First-principles data

crystal & space group & method & result \\
\hline
scandium tin nitride Sc$_2$SnN & No. 166 & r2SCAN meta-GGA & worst-axis ρ$_{0λ}$ 70.0 ×10⁻¹⁶ Ω m² \\
samarium cobalt germanide Sm$_2$Co$_3$Ge$_5$ & No. 72 & r2SCAN meta-GGA & worst-axis ρ$_{0λ}$ 24.5 ×10⁻¹⁶ Ω m²; transport spin polarization 21 % \\
zirconium copper germanide Zr$_3$Cu$_4$Ge$_2$ & No. 189 & r2SCAN meta-GGA & worst-axis ρ$_{0λ}$ 34.5 ×10⁻¹⁶ Ω m² \\
barium rhodium boride BaRh$_{12}$B$_6$ & No. 166 & r2SCAN meta-GGA & worst-axis ρ$_{0λ}$ 15.4 ×10⁻¹⁶ Ω m² \\
intermetallic Ca$_6$Rh$_2$Pt & No. 71 & r2SCAN meta-GGA & worst-axis ρ$_{0λ}$ 30.2 ×10⁻¹⁶ Ω m² \\
intermetallic TiNbAuGa & No. 47 & r2SCAN meta-GGA & worst-axis ρ$_{0λ}$ 19.4 ×10⁻¹⁶ Ω m² \\
Sc5Rh6In & Immm & r2SCAN meta-GGA & worst-axis ρ$_{0λ}$ 30.3 ×10⁻¹⁶ Ω m² \\
Li2BaMg2Si2 & R-3m & r2SCAN meta-GGA & worst-axis ρ$_{0λ}$ 313 ×10⁻¹⁶ Ω m² \\
intermetallic La$_2$IrGa & No. 11 & r2SCAN meta-GGA & worst-axis ρ$_{0λ}$ 23.7 ×10⁻¹⁶ Ω m² \\
barium silver tin germanide BaAg$_2$SnGe & No. 129 & r2SCAN meta-GGA & worst-axis ρ$_{0λ}$ 23.3 ×10⁻¹⁶ Ω m² \\
intermetallic ZrIn$_5$ & No. 8 & r2SCAN meta-GGA & worst-axis ρ$_{0λ}$ 19.7 ×10⁻¹⁶ Ω m² \\
MnFeAl & Pnma & r2SCAN meta-GGA & worst-axis ρ$_{0λ}$ 122 ×10⁻¹⁶ Ω m² \\
intermetallic MgPt$_2$Au$_8$ & No. 12 & r2SCAN meta-GGA & worst-axis ρ$_{0λ}$ 12.4 ×10⁻¹⁶ Ω m² \\
intermetallic LaPd$_2$Ag & No. 59 & r2SCAN meta-GGA & worst-axis ρ$_{0λ}$ 30.3 ×10⁻¹⁶ Ω m² \\
Sr3PtI3 & P21/m & r2SCAN+rVV10 & worst-axis ρ$_{0λ}$ 433 ×10⁻¹⁶ Ω m²; transport spin polarization 7 % \\
cerium nickel silicide Ce$_3$Ni$_2$Si$_8$ & No. 65 & r2SCAN meta-GGA & worst-axis ρ$_{0λ}$ 45.4 ×10⁻¹⁶ Ω m² \\
intermetallic Ni$_2$TiGa & No. 194 & r2SCAN meta-GGA & worst-axis ρ$_{0λ}$ 15.7 ×10⁻¹⁶ Ω m² \\
Zr4RhPd & P4/mmm & r2SCAN meta-GGA & worst-axis ρ$_{0λ}$ 17.5 ×10⁻¹⁶ Ω m² \\
intermetallic MnAu$_3$Ga & No. 63 & r2SCAN meta-GGA & worst-axis ρ$_{0λ}$ 54.1 ×10⁻¹⁶ Ω m² \\
La$_4$AuGeO & No. 63 & r2SCAN meta-GGA & worst-axis ρ$_{0λ}$ 44.4 ×10⁻¹⁶ Ω m² \\
Fe3Zn4 & P63/m & r2SCAN meta-GGA & worst-axis ρ$_{0λ}$ 43.0 ×10⁻¹⁶ Ω m² \\
hafnium zirconium germanide Hf$_3$Zr$_2$Ge$_4$ & No. 14 & r2SCAN meta-GGA & worst-axis ρ$_{0λ}$ 30.5 ×10⁻¹⁶ Ω m² \\
intermetallic Zr$_3$Pd$_4$Zn$_4$ & No. 71 & r2SCAN meta-GGA & worst-axis ρ$_{0λ}$ 30.6 ×10⁻¹⁶ Ω m² \\
intermetallic Ca$_3$Zn$_2$ & No. 71 & r2SCAN meta-GGA & worst-axis ρ$_{0λ}$ 46.5 ×10⁻¹⁶ Ω m² \\